Simulation summary

La substituting for Bi (La<sub>Bi</sub>) in Aurivillius-phase strontium bismuth tantalate (Cmc2<sub>1</sub>, no. 36) (μ<sub>i</sub> = μ<sub>i</sub>(pure element) for every species) was studied in HSE06 hybrid DFT (remark: a hybrid suits this metal reservoir poorly; not checked against measurements), where its defect formation energy at mid-gap equals -6.18 eV, its preferred defect charge q with the electron chemical potential at mid-gap equals 0.00 e, its defect formation energy of the +4 charge state for E<sub>F</sub> at the valence band edge equals -10.17 eV, its defect formation energy of the +2 charge state for E<sub>F</sub> at the valence band edge equals -8.18 eV and its defect formation energy of the 0 charge state for E<sub>F</sub> at the valence band edge equals -6.18 eV.

the reaction HCOOH* → HCO* + OH* on Ir(211) precovered with 1.6 hfac per nm² (1.82 nm² cell, hfac: hexafluoroacetylacetonate) was studied in harmonic transition-state theory on RPBE//rev-vdW-DF2 (remark: the barrier may be too high, as the path starts above the reactants' lowest state), where its log10 k<sub>fwd</sub> (s⁻¹) at 200 °C equals -1.0, its log10 k<sub>fwd</sub> (s⁻¹) at 300 °C equals 1.2, its log10 k<sub>fwd</sub> (s⁻¹) at 400 °C equals 2.8 and its log10 of the reverse rate constant in s⁻¹ at 300 °C, per site at unit coverages equals -3.1.

Cu substituting for La (Cu<sub>La</sub>) in hexagonal lanthanum oxide (charge +2, spin 1, about C1 symmetry, nucleus: La with 7 O at 2.34 to 2.81 Å, 2.72 Å from the atom with the most spin, mean of 2 alike) was studied in DD-PBE0 on HSE06 geometries (remark: a lower, rearranged state exists; the isotropic part lacks core polarization), where its ¹³⁹La Fermi contact hyperfine coupling equals -6.26 MHz and its anisotropic ¹³⁹La hyperfine coupling constant b (A∥ = a + 2b) equals -0.64 MHz.

C substituting for O (C<sub>O</sub>) in bixbyite indium oxide (net magnetization 1 μB (q = +3), 0 μB (q = +2)) was studied in r2SCAN meta-GGA (remark: it has rearranged away from the named sites; a lower state was found; one charge is never the lowest (negative U); such values missed their lab check), where its lattice relaxation energy in charge state +3, starting from the relaxed structure of charge state +2 equals 0.81 eV, its HR factor, q = +3, starting at the q = +2 geometry equals 49, its ħΩ (charge +3, +3/+2 configuration coordinate) equals 13 meV and its ħΩ (charge +2, +3/+2 configuration coordinate) equals 16 meV.

Ni on Al's site in wurtzite AlN (P63mc) (charge -2, spin 1/2, about Cs symmetry, nucleus: Ni with 4 N at 2.06 to 2.18 Å, part of the defect and with the most spin) was studied in DD-PBE0 on HSE06 geometries (remark: not checked against measurements), where its nickel-61 quadrupolar coupling constant C<sub>Q</sub> equals 85.1 MHz.

Within RPBE//rev-vdW-DF2, HCl* → Cl* + H* on Si-terminated NbSi<sub>2</sub>(10-12) with 13.7 O/nm² precoverage (periodic surface cell of 1.53 square nanometres) (remark: the layer has a lower arrangement that the search missed; the surface itself rearranges; counts from the reactant's rearranged layer; the top may be too high, as its layer is in a higher form than the reactant's; may include a further rebuilding of the surface; a lower path, on which other bonds change too, may exist; any barrier to entering the layer is left out; no saddle, as the path falls straight to the products) is found to have a top of the proposed energy profile, with the gas-phase reactant as the zero of energy of 0.19 eV.

A gain peak (mostly the O-H stretch of OH bonded to Hf; the highest in wavenumber of 3 such) in the infrared difference spectrum (after less before, reacting groups only, field normal to the surface, 20 cm-1 line width) of the step O-Hf(C5H5)(OH)2* + H2O → O-Hf(OH)3* + CpH (earlier: HfCp(NMe2)3 binds at O-H and loses NMe2 as HNMe2, then H2O replaces the grafted group's NMe2 with OH, releasing HNMe2 (twice)) on α-cristobalite SiO<sub>2</sub>(101) surface with 4.9 single silanol groups per nm² (slab model with a cell area of 1.6 nm²) was studied in r²SCAN+rVV10 (remark: such values missed their lab check in r2SCAN+rVV10; the product may have lower forms), where its harmonic normal-mode frequency equals 3940 cm^-1.

A C atom (in C6H15O3Ti; bonded to H, O and 2 C; one of 2 alike) of the adsorbed product of the step O-Ti(OiPr)3* + H2O → O-Ti(OH)(OiPr)2* + iPrOH (earlier: Ti(OiPr)4 binds at O-H and loses OiPr as iPrOH) on hydroxylated m-HfO<sub>2</sub>(-111) slab with 2.3 singly coordinated and 2.3 bridge-bonded OH groups per nm² of surface (surface coverage 0.76 nm⁻²) was studied in PBEsol ΔSCF on r²SCAN+rVV10 geometries (remark: not checked against measurements; the product may have lower forms), where its core-level C 1s binding-energy shift (relative to C bonded to H, O and 2 C in gaseous Ti(OiPr)4) equals -0.49 eV.

inward diffusion of B at the W(110) surface (1.8 B atoms/nm², from its most stable site up to 2.15 Å deep to that 2.15 to 4.3 Å deep) was studied in rev-vdW-DF2 (remark: not checked against measurements), where its overall energy barrier without zero-point correction equals 2.60 eV, its change in the energy barrier on including zero-point energy equals -0.03 eV and its frequency prefactor evaluated at 300 °C equals 8.6e+12 s⁻¹.

Cu on Zn's site next to S on O's site in wurtzite ZnO (P63mc) (charge 0, spin 1/2, about Cs symmetry, nucleus: S with 1 Cu at 2.22 Å and 3 Zn at 2.25 to 2.26 Å, part of the defect, 2.22 Å from the atom with the most spin) was studied in PBEsol on HSE06 geometries, where its quadrupole coupling constant (QCC) eQV_zz/h for sulfur-33 equals -10.6 MHz and its integrated spin magnetization in the atom's Voronoi volume equals 0.174 electrons.

the reaction Mo(CH2CHCH2)Cp(CO)2* → Mo(cyclo[CCHCHCHCH])(CH2CHCH2)(CO)2* + H* on Mo(110) precovered with 11.4 O per nm² (periodic surface cell of 1.75 square nanometres) was studied in harmonic transition-state theory on RPBE//rev-vdW-DF2 (remark: the layer has a lower arrangement that the search missed; the layer rearranges into a higher form than its reference, and a lower one may exist; may be too fast, as any rise to the separated fragments isn't counted), where its log10 of the unblocked reaction probability per gas-surface encounter at 300 °C (no blocking by the layer) equals -39.4.

a single Nb_Si substitution 5.1 Å below the Si-terminated (021) surface of C49-TiSi<sub>2</sub> (a < c < b setting) was studied in BEEF-vdW on rescaled rev-vdW-DF2 geometries (remark: the same calculation in rev-vdW-DF2 missed its lab check on pure metals; the real surface would probably be partly covered by its own adatoms), where its reaction energy ΔE for host + Nb(s) → Nb-substituted host + Si(s) equals 2.11 eV.

Antisite disorder in Ni2Al3 (P-3m1) (long-range order parameter 0.50, where 1 is ordered and 0 random) was studied in DFT (PBEsol) (remark: the lattice partly rebuilt itself on relaxing; not fully relaxed), where its density of states at the Fermi level equals 0.37 states/(eV atom) and its excess energy per atom over the defect-free crystal equals 0.217 eV atom⁻¹.

The Al–As complex (Al<sub>Ge</sub>–As<sub>Ge</sub>) in rutile germanium dioxide (charge 0, atom: Al with 6 O at 1.87 to 1.91 Å, part of the defect) was studied in PBEsol ΔSCF on r²SCAN geometries (remark: such values missed their lab check, which had only other elements), where its Al 2p XPS chemical shift vs. Al on the Ge site (q = -1) equals 0.47 eV.

Within r2SCAN meta-GGA, the N–Ti complex (N<sub>O</sub>–Ti<sub>Hf</sub>) in zircon-type hafnium silicate (charge state +1) is found to have a Q_O (Bader, single atom at r = 3.9 Å from the defect centre) of -1.48 e, a Q_O (Bader, single atom at r = 4.1 Å from the defect centre) of -1.50 e and a Q_O (Bader, single atom at r = 5.4 Å from the defect centre) of -1.48 e.

Within r²SCAN+rVV10, one Br atom on a suspended h-BN monolayer with a B-centred tetravacancy (the B and its three nearest neighbours removed) (permeation TS) (remark: bonds of the sheet break open) is found to have a highest harmonic vibrational frequency of the guest (sheet fixed) of 321 cm^-1 and a 2nd highest guest harmonic frequency in the rigid-sheet approximation of 257 cm^-1.

A surface Ti atom (bonded to H and 9 Ti, and to N of the adsorbate; 0.1 Å above the adsorbate-free surface's top heavy atom) beside the adsorbed product of the step NH3 → NH2* + H* (NH3 dissociates at a bond to H) on bare Ti(0001) (coverage 0.84 per nm²) was studied in r²SCAN on r²SCAN+rVV10 geometries (remark: the product may have lower forms), where its atoms-in-molecules (AIM) charge on Ti in the ground state equals 0.64 e and its net Bader charge of the core-ionized titanium atom, core-hole charge included equals -0.06 e.

the V_Si-H complex near the interface of SiO<sub>2</sub> on polar 4H-SiC faces (4H-SiC(0001) Si-face/SiO<sub>2</sub>, interface no. 1, 0.7 Å on the semiconductor side) was studied in r2SCAN meta-GGA (remark: one site in one model; the defect moves or rebonds away from this site; includes a wider rearrangement of the stack; a broken-symmetry spin state; not checked against measurements), where its energy of the passivation reaction with atoms taken from or returned to H<sub>2</sub> molecules, for a Fermi level in the middle of the 4H-SiC band gap (negative when exothermic) equals -0.86 eV.

Within PBEsol on HSE06 geometries, an oxygen divacancy (V<sub>O</sub>–V<sub>O</sub>) in theta-alumina (defect charge -1, S = 1/2, O positions (3 × Al, d<sub>avg</sub> = 1.83 Å) and (3 × Al, d<sub>avg</sub> = 1.79 Å), ~C1 point symmetry) is found to have a total spin population on the Al atoms of 0.68 electrons and a total spin population on the O atoms of 0.32 electrons.

Within r2SCAN meta-GGA, the Mg–H complex (Mg<sub>Sc</sub>–H<sub>i</sub>) in bixbyite scandium oxide (Sc site (6 × O, 2.08–2.16 Å), q = 0) is found to have an O Bader charge averaged over 2 atoms located 3.5 Å from the center of the defect of -1.38 e, a Sc Bader charge averaged over 2 atoms located 3.9 Å from the center of the defect of 2.08 e and a Q_O (Bader, single atom at r = 3.9 Å from the defect centre) of -1.39 e.

Within r2SCAN meta-GGA, an O vacancy near the Al<sub>2</sub>O<sub>3</sub>/In-terminated InAs(001) interface (in InAs, 0.2 Å from Al<sub>2</sub>O<sub>3</sub>/InAs interface 2, lower cation-terminated InAs(001) face, site coordinated by 1 Al and 2 In) (remark: one site in one model; one charge is only metastable; includes a wider rearrangement of the stack; not converged with the cell's size; an unsure charge correction; the same calculation in HSE06 missed its lab check) is found to have a (+2/0) charge transition level above the VBM of InAs of 0.78 eV.

The reaction N-Zr(C5H5)(NMe2)2* + NH3 + NH3 → N-Zr(C5H5)(NH2)(NMe2)* + HNMe2 + NH3 (co-reactant's ligand exchange; following N-H* + ZrCp(NMe2)3 → N-Zr(C5H5)(NMe2)2* + HNMe2; the grafted Zr is bonded to one NH of the surface) on β-Si3N4(0001) with 6.0 NH2 and 6.0 NH per nm² (1.50 nm² cell) was studied in transition-state theory on HSE06-D3(BJ)//r²SCAN+rVV10 (remark: r2SCAN+rVV10 missed its lab check on barriers; the products lie above the transition state), where its log10 k for the surface reaction of the adsorbed reactant (k in s⁻¹, 100 °C) equals 3.1, its log10 k for the surface reaction of the adsorbed reactant (k in s⁻¹, 200 °C) equals 4.9, its log10 k for the surface reaction of the adsorbed reactant (k in s⁻¹, 300 °C) equals 6.0 and its log10 k for the surface reaction of the adsorbed reactant (k in s⁻¹, 400 °C) equals 6.8.

Mo<sub>3</sub>Al (Pm-3n, no. 223) (structure type Cr<sub>3</sub>Si, shear plane (011), shear direction [100], other σ<sub>ij</sub> = 0) was studied in r2SCAN meta-GGA, where its stored elastic energy under 1.4% shear deformation equals 1.0 meV per atom, its stored elastic energy under 3.5% shear deformation equals 6.4 meV per atom, its stored elastic energy under 7% shear deformation equals 25.6 meV per atom, its stored elastic energy under 10.5% shear deformation equals 57.1 meV per atom, its stored elastic energy under 14% shear deformation equals 100.2 meV per atom and its stored elastic energy under 17.5% shear deformation equals 154.0 meV per atom.

An O atom (bonded to 1 In, 1 Ga and 2 Zn; 3.11 Å from the defect) at an O vacancy holding one H (charge -1; as H on metal; the missing O was bonded to 2 In and 1 Zn; nearest metals In at 1.5 Å, In at 1.8 Å, Zn at 2.1 Å, Ga at 3.3 Å and Zn at 3.5 Å) in low-density non-crystalline InGaZnO<sub>4</sub> (mass density 5.24 g/cm³) was studied in r2SCAN meta-GGA (remark: not checked against measurements; a learned potential made the glass; it may ionize in a larger cell; metals trap two of the electrons, and in HSE06 such forms are almost never as stable as charge +1; without the cell's charged background, about 0.2 eV higher per unit of positive charge; with the core hole its sign may differ), where its O 1s XPS binding energy shift (initial-state approximation) referenced to the mean of all O sites in the defect-free film equals -0.08 eV and its initial-state O 1s core-level shift (CLS) from the same atom's binding energy in the pristine structure equals 0.19 eV.

PtCl₂(CO)₂ + GeH₄ → PtHCl(CO)₂ + GeH₃Cl (gas-phase ligand exchange) was studied in ωB97X-D3(BJ), where its entropy of reaction at 298 K and 1 bar equals 28.2 J/(mol K) and its ZPE correction to ΔH<sub>rxn</sub> equals 3.7 kJ/mol.

Within HSE06 hybrid DFT, the As–O complex (As<sub>Ga</sub>–O<sub>As</sub>) in zinc blende gallium arsenide (F-43m, no. 216) (charge 0, spin 1/2, about C3v symmetry, nucleus: As with 3 As at 2.49 Å, part of the defect and with the most spin) (remark: this charge is never the stable one; the cell is far too small for this state) is found to have a quadrupole coupling constant e²qQ/h of ⁷⁵As of -138 MHz, a η<sub>Q</sub> of 0.00, an integrated spin magnetization in the atom's Voronoi volume of 0.072 electrons, a s-orbital spin population in the atom's PAW sphere of 0.028 electrons, an atomic p spin population ρ<sub>p</sub> (PAW sphere) of 0.018 electrons and a d contribution to the site's PAW-sphere spin magnetisation of 0.001 electrons.

Within RPBE//rev-vdW-DF2, the reaction Ti(N(CH3)2)3(Cp)* → Ti(N(CH3)2)2(Cp)* + N(CH3)2* on Si-terminated TiSi(210) (axes b < c < a) is found to have a transition-state energy relative to the gas-phase reactant of 1.41 eV.

Within ωB97M-V//ωB97X-D3(BJ), the gas-phase abstraction Al(CH<sub>3</sub>CH(CH<sub>3</sub>)O)(CH<sub>3</sub>)<sub>2</sub> + NH<sub>2</sub> → Al(CH<sub>3</sub>C(CH<sub>3</sub>)O)(CH<sub>3</sub>)<sub>2</sub> + NH<sub>3</sub> is found to have a heat of reaction ΔH at 298 K of -61.5 kJ/mol, a Δ<sub>r</sub>G(100 °C, 1 bar) of -63.0 kJ/mol, a Δ<sub>r</sub>G(200 °C, 1 bar) of -63.5 kJ/mol, a Δ<sub>r</sub>G(300 °C, 1 bar) of -64.1 kJ/mol and a Δ<sub>r</sub>G(400 °C, 1 bar) of -64.6 kJ/mol.

The In–Si complex (In<sub>Ga</sub>–Si<sub>Ga</sub>) in wurtzite gallium nitride (charge +1, C1 symmetry, local vibrational mode: the highest of 7, mainly a stretch of N-Si) was studied in HSE06 at r²SCAN's lattice, where its mode frequency (harmonic) equals 813 cm^-1.

Within HSE06 hybrid DFT, Pd substituting for Mg (Pd<sub>Mg</sub>) in magnesium oxide (MgO) (Fm-3m, no. 225) (charge 0, spin 1, about Oh symmetry, nucleus: O with 5 Mg at 2.04 to 2.11 Å and 1 Pd at 2.20 Å, 2.2 Å from the atom with the most spin, mean of 6 alike) is found to have an atomic p spin population ρ<sub>p</sub> (PAW sphere) of 0.086 electrons.

Within HISS, an O vacancy with added F near the interface of amorphous Al2O3 on bixbyite In2O3(001) (0.0 Å into the amorphous Al2O3 from interface 2) (remark: one site in one model; a nearby site is lower; a lower state of another sort isn't counted; not checked against measurements) is found to have a dissociation energy for release of a free F atom, defect charge q = +1 in both initial and final states of 6.37 eV.

gaseous Si(iPr)F3 (name: trifluoro(isopropyl)silane) was studied in G0W0@ωB97X-D3(BJ)//ωB97X-D3(BJ) (remark: not checked against measurements), where its IE of occupied level 14, numbered from the top with degenerate levels merged equals 20.6 eV, its IE of occupied level 15, numbered from the top with degenerate levels merged equals 23.0 eV, its IE of occupied level 16, numbered from the top with degenerate levels merged equals 25.6 eV, its IE of occupied level 17, numbered from the top with degenerate levels merged equals 37.6 eV and its IE of occupied level 18, numbered from the top with degenerate levels merged equals 38.4 eV.